Calculated properties

Q: What does r2SCAN give for a substitutional As impurity at the S site (As_{S}) (next to 2 Mo and 1 W) in MoTiW2S8 (space group No. 25) (site fraction 1/32)?
A: The density of states within about 0.4 eV of the Fermi energy is 0.347 states/eV per atom.

Task: estimate the rev-vdW-DF2 result for a neutral missing C atom (Va_{C}) (next to 2 Nb, 3 Ta and 1 V) in V2NbTa3C3 (space group No. 8) (27-atom simulation cell).
Answer: density of states within about 0.4 eV of the Fermi energy 0.572 states/eV per atom

Q: What does HSEsol give for L12 Ni3Ge?
A: The density of states within about 0.4 eV of the Fermi energy is 0.421 states/eV per atom.

Task: estimate the PBEsol result for a neutral N vacancy (next to 6 V) in Zr4V2C3N3 (space group P3m1) (36-atom cell).
Answer: density of states within about 0.4 eV of the Fermi energy 0.471 states/eV per atom, total magnetization of the cell 0.000 Bohr magnetons and largest on-site spin moment 0.000 Bohr magnetons

Task: estimate the r2SCAN+D3(BJ)+SOC result for Ca2CuO3 (space group Immm).
Answer: density of states within about 0.4 eV of the Fermi energy 0.122 states/eV per atom

Q: What does PBEsol give for a neutral Mn vacancy in MnRuIrGa (space group R3m) (32-atom cell)?
A: The density of states within about 0.4 eV of the Fermi energy is 0.561 states/eV per atom, the spin polarisation of the electronic states near the Fermi level is 9.17 %, the total magnetization of the cell is 2.912 Bohr magnetons and the largest on-site spin moment is 2.857 Bohr magnetons.

Q: What does r2SCAN give for a substitutional Cl impurity at the S site (Cl_{S}) (site 1 of 4) in Zr2Hf3S8Te2 (space group No. 164) (site fraction 1/32)?
A: The density of states within about 0.4 eV of the Fermi energy is 0.229 states/eV per atom.

Task: estimate the HSE06 result for Cu19Ag (space group No. 2).
Answer: density of states within about 0.4 eV of the Fermi energy 0.223 states/eV per atom

Task: estimate the r2SCAN+rVV10 result for a substitutional Pt impurity at the Pd site (Pt_{Pd}) in PdFeLa2O6 (space group No. 148) (site fraction 1/4) (remark: not the ground state).
Answer: density of states within about 0.4 eV of the Fermi energy 0.128 states/eV per atom, spin polarisation of the electronic states near the Fermi level -95.83 %, total magnetization of the cell 16 Bohr magnetons and largest on-site spin moment 3.774 Bohr magnetons

Task: estimate the r2SCAN result for a substitutional Ir impurity at the Pt site (Ir_{Pt}) in Pt3Yb (space group No. 221) (site fraction 1/24) (remark: 4f moments left out).
Answer: density of states within about 0.4 eV of the Fermi energy 0.731 states/eV per atom, total magnetization of the cell 0.002 Bohr magnetons and largest on-site spin moment 0.000 Bohr magnetons

Q: What does rVV10 give for a substitutional Tl impurity at the Sn site (Tl_{Sn}) in α-SnO (space group No. 129) (5% Tl substitution)?
A: The density of states within about 0.4 eV of the Fermi energy is 0.094 states/eV per atom.

Q: What does vdW-DF-C09 give for neutral N in an interstitial position (N_{i}) in Zn5Au2Ca (space group No. 71) (24-atom simulation cell)?
A: The density of states within about 0.4 eV of the Fermi energy is 0.341 states/eV per atom.

Q: What does PBEsol give for InAl3Ru4Mg8 (space group No. 44)?
A: The density of states within about 0.4 eV of the Fermi energy is 0.529 states/eV per atom and the alloy formation enthalpy from the P63/mmc parent compounds Mg2RuIn and Mg2RuAl is 5.784 meV/atom.

Task: estimate the r2SCAN result for neutral O in an interstitial position (O_{i}) in Mo2C (space group No. 58) (24-atom simulation cell) (remark: doubtful: the average over energy may be far from the value at the Fermi level itself, and can even change the other way).
Answer: density of states within about 0.4 eV of the Fermi energy 0.516 states/eV per atom

Task: estimate the SCAN+rVV10 result for a neutral missing vanadium atom (Va_{V}) in V2PdS2Se4 (space group No. 12) (27-atom simulation cell).
Answer: density of states within about 0.4 eV of the Fermi energy 0.269 states/eV per atom

Q: What does PBEsol give for a neutral W vacancy (site 2 of 4) in VW7 (space group P4/mmm) (32-atom cell)?
A: The density of states within about 0.4 eV of the Fermi energy is 0.509 states/eV per atom.

Q: What does PBEsol give for a substitutional Zn impurity at the In site (Zn_{In}) in ordered Zr3In0.5Al0.5 (space group No. 123) (site fraction 1/4)?
A: The density of states within about 0.4 eV of the Fermi energy is 0.862 states/eV per atom.

Q: What does LDA give for a neutral missing Mg atom (V_{Mg}) (14-fold site) in Zn2AgMg5 (space group No. 69) (32-atom simulation cell)?
A: The density of states within about 0.4 eV of the Fermi energy is 0.321 states/eV per atom.

Q: What does r2SCAN give for a neutral missing Rh atom (V_{Rh}) in RhZr2Mg (space group No. 99) (32-atom simulation cell)?
A: The density of states within about 0.4 eV of the Fermi energy is 0.592 states/eV per atom.

Task: estimate the r2SCAN result for a substitutional Ga impurity at the Cu site (Ga_{Cu}) in Sn3Cu2AuPd6 (space group No. 47) (12.5% Ga substitution).
Answer: density of states within about 0.4 eV of the Fermi energy 0.433 states/eV per atom

Q: What does PBEsol give for a neutral missing As atom (V_{As}) (site 1 of 2) in La6GeAs3S2 (space group No. 2) (36-atom simulation cell)?
A: The density of states within about 0.4 eV of the Fermi energy is 0.412 states/eV per atom.

Q: What does HSE06 give for a substitutional Fe impurity at the Al site (Fe_{Al}) (site 1 of 3) in Al3NiPt2 (space group No. 115) (site fraction 1/12) (remark: doubtful: the cell isn't fully relaxed)?
A: The density of states within about 0.4 eV of the Fermi energy is 0.362 states/eV per atom, the spin polarisation of the electronic states near the Fermi level is -10.87 %, the total magnetization of the cell is 7.445 Bohr magnetons and the largest on-site spin moment is 3.596 Bohr magnetons.

Task: estimate the LDA result for neutral antisite In on the Zn sublattice (In_{Zn}) in InZnCa (space group No. 157) (27-atom simulation cell).
Answer: density of states within about 0.4 eV of the Fermi energy 0.565 states/eV per atom

Task: estimate the PBEsol result for a neutral missing Zr atom (V_{Zr}) in ZrScSr2O6 (space group No. 14) (40-atom simulation cell).
Answer: density of states within about 0.4 eV of the Fermi energy 1.006 states/eV per atom

Task: estimate the PBEsol result for a substitutional In impurity at the Pd site (In_{Pd}) in Zn5Au2Pd (space group No. 12) (site fraction 1/4).
Answer: density of states within about 0.4 eV of the Fermi energy 0.235 states/eV per atom

Q: What does HSE06 give for a substitutional Nb impurity at the Mo site (Nb_{Mo}) in β-Mn-type Al2Mo3C (site fraction 1/12) (remark: doubtful: the cells may differ in a second way, such as a distortion that only some of them made, so their differences needn't come from the stated change)?
A: The density of states within about 0.4 eV of the Fermi energy is 0.437 states/eV per atom.

Q: What does r2SCAN give for HfMo2N3 (space group P6322)?
A: The density of states within about 0.4 eV of the Fermi energy is 0.400 states/eV per atom.

Task: estimate the HSEsol result for neutral interstitial C (C_{i}) in Ti2Hf5C7 (space group No. 2) (42-atom simulation cell).
Answer: density of states within about 0.4 eV of the Fermi energy 0.118 states/eV per atom

Task: estimate the rMS-RPBEl result for a substitutional Cu impurity at the Ge site (Cu_{Ge}) in L12 Mn3Ge (space group No. 221) (site fraction 1/8).
Answer: density of states within about 0.4 eV of the Fermi energy 0.926 states/eV per atom, spin polarisation of the electronic states near the Fermi level -28.61 %, total magnetization of the cell 73.02 Bohr magnetons and largest on-site spin moment 3.113 Bohr magnetons

Q: What does r2SCAN give for Zr5Sb3S (space group No. 162)?
A: The density of states within about 0.4 eV of the Fermi energy is 0.527 states/eV per atom.

Task: estimate the HSE06 result for a substitutional Nb impurity at the Mo site (Nb_{Mo}) in MoZrS2Te2 (space group No. 156) (site fraction 1/4).
Answer: density of states within about 0.4 eV of the Fermi energy 0.205 states/eV per atom

Task: estimate the r2SCAN result for PtS (space group No. 225).
Answer: density of states within about 0.4 eV of the Fermi energy 0.442 states/eV per atom, polycrystalline shear modulus in the Voigt-Reuss-Hill approximation 39.85 GPa, VRH Young's modulus 110.8 GPa, elastic constant C11 284.4 GPa, elastic constant C12 109.2 GPa and elastic constant C44 22.03 GPa